Crystal & System & Functional & Remark & Result \\
\hline
Cd-doped wurtzite ZnS with Cd on 25% of cation sites & zero external stress, single Zn$_{36}$Cd$_{12}$S$_{48}$ SQS cell, concerted ferroelectric switching via layered hexagonal geometry & GGA-PBEsol & not checked against measurements & ΔE$_{sw}$ (switching barrier) 300.3 meV per formula unit; E$_{reversed}$ − E$_{initial}$ (dopants fixed in place) 0.2 meV per formula unit; spontaneous polarization P$_{s}$ (half the switched charge along c) 61.4 μC/cm² \\
Be-doped wurtzite ZnO with Be on 8.33% of cation sites & film orientation (0001), -2% biaxial strain, single quasi-random Zn$_{44}$Be$_{4}$O$_{48}$ supercell, lowest unconstrained path located for switching 48 formula units & HSE06 on r2SCAN+rVV10 geometries & not checked against measurements & ΔE$_{sw}$ (switching barrier) 57.0 meV per formula unit \\
wurtzite AlN with substitutional Zn (4.17% of cations) and substitutional O (4.17% of anions) & zero stress, single Al$_{46}$Zn$_{2}$N$_{46}$O$_{2}$ SQS, lowest-energy unconstrained switching path found, 48 f.u. reversed & GGA-PBEsol & not checked against measurements & ΔE$_{sw}$ (switching barrier) 88.2 meV per formula unit \\
Be/Zr co-substituted wurtzite AlN with cation-site fractions of 8.33% Be and 8.33% Zr & zero external stress, single Al$_{40}$Be$_{4}$Zr$_{4}$N$_{48}$ SQS cell, concerted ferroelectric switching via layered hexagonal geometry & r²SCAN & not checked against measurements & ΔE$_{sw}$ (switching barrier) 188.1 meV per formula unit; E$_{reversed}$ − E$_{initial}$ (dopants fixed in place) -5.0 meV per formula unit; spontaneous polarization P$_{s}$ (half the switched charge along c) 126.3 μC/cm² \\
w-AlN with 6.25% Si and 2.08% compensating vacancies on the cation sublattice & (0001) film, +1% biaxial strain, Al$_{44}$Si$_{3}$N$_{48}$ SQS cell, homogeneous polarization switching via the h-BN-like structure & GGA-PBEsol & not checked against measurements & ΔE$_{sw}$ (switching barrier) 302.1 meV per formula unit; E$_{reversed}$ − E$_{initial}$ (dopants fixed in place) -0.3 meV per formula unit; spontaneous polarization P$_{s}$ (half the switched charge along c) 130.6 μC/cm² \\
wurtzite ZnS with Mg on 16.7% of the cation sites & stress-free, one quasi-random Zn40Mg8S48 cell, lowest unconstrained path found for polarization reversal in 48 formula units & r2SCAN+rVV10 & not checked against measurements & ΔE$_{sw}$ (switching barrier) 78.9 meV per formula unit \\
wurtzite Al$_{0.75}$Sc$_{0.25}$N with substitutional Si (8.33% of cations) and substitutional C (8.33% of anions) & zero external stress, single Al$_{32}$Sc$_{12}$Si$_{4}$C$_{4}$N$_{44}$ SQS cell, concerted ferroelectric switching via layered hexagonal geometry & HSE06 on r2SCAN+rVV10 geometries & not checked against measurements & ΔE$_{sw}$ (switching barrier) 170.3 meV per formula unit \\
polar Pca2₁ phase of Hf$_{0.5}$Zr$_{0.5}$O$_{2}$ with 12.5 cat.% Y and compensating vacancies on 3.12% of O sites & (001) film, 0% biaxial strain, Hf$_{14}$Zr$_{14}$Y$_{4}$O$_{62}$ SQS cell, homogeneous polarization switching via Pbcm with O crossing the cation planes & r²SCAN & not checked against measurements & ΔE$_{sw}$ (switching barrier) 176.6 meV per formula unit; E$_{reversed}$ − E$_{initial}$ (dopants fixed in place) 22.9 meV per formula unit; spontaneous polarization P$_{s}$ (half the switched charge along c) 70.7 μC/cm² \\
polar Pca2₁ phase of ZrO$_{2}$ with 6.25 cat.% Ga and compensating vacancies on 1.56% of O sites & film orientation (111), +1% biaxial strain, single quasi-random Zr$_{30}$Ga$_{2}$O$_{63}$ supercell, lowest unconstrained path located for switching 32 formula units & HSE06 on r2SCAN+rVV10 geometries & not checked against measurements & ΔE$_{sw}$ (switching barrier) 22.4 meV per formula unit \\
polar Pca2₁ phase of ZrO$_{2}$ with 6.25 cat.% Er and compensating vacancies on 1.56% of O sites & (001) film with ε$_{xx}$ = ε$_{yy}$ = 0% in the film plane, one Zr$_{30}$Er$_{2}$O$_{63}$ SQS supercell, all polar units switched together via the tetragonal phase & r2SCAN+rVV10 & not checked against measurements & ΔE$_{sw}$ (switching barrier) 31.6 meV per formula unit; E$_{reversed}$ − E$_{initial}$ (dopants fixed in place) 12.6 meV per formula unit; spontaneous polarization P$_{s}$ (half the switched charge along c) 48.3 μC/cm² \\
polar Pca2₁ phase of Hf$_{0.5}$Zr$_{0.5}$O$_{2}$ with 6.25 cat.% Mg and compensating vacancies on 3.12% of O sites & (111) film, 0% biaxial strain, Hf$_{15}$Zr$_{15}$Mg$_{2}$O$_{62}$ SQS cell, homogeneous polarization switching via Pbcm with O crossing the cation planes & DFT-LDA & not checked against measurements & ΔE$_{sw}$ (switching barrier) 161.9 meV per formula unit; E$_{reversed}$ − E$_{initial}$ (dopants fixed in place) 19.0 meV per formula unit; spontaneous polarization P$_{s}$ (half the switched charge along c) 69.4 μC/cm² \\
Hf$_{0.5}$Zr$_{0.5}$O$_{2}$:(Y,V) in the polar Pca2₁ phase, on 9.38% and 9.38% of cation sites respectively & zero stress, single Hf$_{13}$Zr$_{13}$Y$_{3}$V$_{3}$O$_{64}$ SQS, homogeneous polarization switching via the tetragonal phase & r2SCAN+rVV10 & not checked against measurements; the polar phase is strongly distorted & ΔE$_{sw}$ (switching barrier) 30.2 meV per formula unit; E$_{reversed}$ − E$_{initial}$ (dopants fixed in place) 9.4 meV per formula unit; spontaneous polarization P$_{s}$ (half the switched charge along c) 36.8 μC/cm² \\